- triclinic Ba$_{2}$NdMoO$_{6}$(1$\bar{1}$1) slab (P$\bar{1}$, No. 2), O termination above O and O: r2SCAN+U (remark: 4f moments left out) magnetic moment within the atomic spheres of the uppermost Mo atoms 0.43 Bohr magnetons